Calculated properties

[RPBE] RuSi (Pm-3m, cubic), fluorine in an interstitial position (F_i) (remark: not checked against measurements; a host atom left its site as it relaxed): formation energy relative to that of F's most stable site (extreme Ru-rich limit, where a native defect costs no energy) = 2.53 eV, formation energy relative to that of F's most stable site (extreme Si-rich limit, where a native defect costs no energy) = 2.74 eV, formation energy relative to that of F's most stable site (chemical potentials midway between their two extremes) = 2.12 eV
[PBEsol] NiSi2 (Fm-3m), interstitial F (remark: not checked against measurements; the real crystal may never be dilute in its defects): formation energy relative to that of F's most stable site (extreme Ni-rich limit, where a native defect costs no energy) = 0.37 eV, formation energy relative to that of F's most stable site (extreme Si-rich limit, where a native defect costs no energy) = 0.54 eV, formation energy relative to that of F's most stable site (chemical potentials midway between their two extremes) = 0.02 eV